First-principles data

DFT (PBE) gives orthorhombic ditantalum pentoxide in Pmmn an a of 3.870 Å, a lattice parameter b of 13.13 Å and a c lattice constant of 3.905 Å.